First-principles data

We ran transition-state theory on HSE06-D3(BJ)//r2SCAN+rVV10 on the etch step (*Ge)2GeF2 + HF(g) + H2O(g) → (*Ge)GeF3 + *GeH + H2O(g) (HF breaking the Ge-Ge back bond, with H2O as the proton's relay; once the site has reacted with 1 HF) on (100) germanium with a 2×1 dimer reconstruction and every dimer atom singly H-terminated (1.28 nm² slab model) (remark: r2SCAN+rVV10 missed its lab check on barriers; a lower path may exist) and found that its log base 10 of the per-second reaction rate constant of the adsorbed species at 25 °C is -17.0, its log base 10 of the per-second reaction rate constant of the adsorbed species at 250 °C is -4.8 and its log base 10 of the per-second reaction rate constant of the adsorbed species at 600 °C is 1.6.
We ran a collision-limit estimate on ωB97M-V//PBE0-D3(BJ) on the gas-phase reaction AlCl2(dmp) → AlCl2 + dmp (dmp: 3-dimethylaminopropyl) (remark: not checked against measurements) and found that its upper limit of log10 k∞ (k∞ in s⁻¹) at 200 °C is -31.2, its upper limit of log10 k∞ (k∞ in s⁻¹) at 300 °C is -22.1 and its upper limit of log10 k∞ (k∞ in s⁻¹) at 400 °C is -15.7.